{"compound": "a single Al adatom on Pt(100)", "method": "RPBE", "remark": "the same calculation in r2SCAN+rVV10 missed its lab check on metal adatoms", "adsorption energy from the free atom (negative if bound) [eV]": -5.477}
{"compound": "bare Ir(111) substrate", "system": "ordered monolayer of the amine C12H27N (R-NH2 → RNH2*, R = dodecyl), 5.24 × 10¹⁴ molecules/cm², 1 per cell", "method": "rev-vdW-DF2", "remark": "not checked against measurements", "work function of the uncoated surface [eV]": 5.79}
{"compound": "the gas-phase protolysis GeH(OH)3 + H2O → Ge(OH)4 + H2", "method": "transition-state theory with Eckart tunneling on ωB97M-V//ωB97X-D3(BJ)", "remark": "this method missed its lab check on rates", "log10 of the reaction probability per collision (100 °C, high-pressure limit)": -25.9, "log10 of the reaction probability per collision (200 °C, high-pressure limit)": -21.7, "log10 of the reaction probability per collision (300 °C, high-pressure limit)": -18.9, "log10 of the reaction probability per collision (400 °C, high-pressure limit)": -16.8}
{"compound": "zircon (ZrSiO4)", "system": "N on the O site (NO), net magnetization 1 μB (q = +2), 0 μB (q = +1), metastable geometry for q = +1", "method": "DFT-HSE06", "remark": "one charge is never the lowest (negative U); the same atoms are lower as another defect; such barriers missed their lab check, and real ones can be far lower", "classical capture barrier from the configuration-coordinate curves (hole capture at charge +1) [eV]": 0.02, "Marcus capture barrier (hole capture at charge +1) [eV]": 0.01}